First-principles data

We ran PBEsol on Fe2PdPtNi4 (Pm) (2:2 superlattice) and found that its Pd–neighbour distance averaged over the 12 closest atoms is 2.596 Å and its Pt–neighbour distance averaged over the 12 closest atoms is 2.595 Å.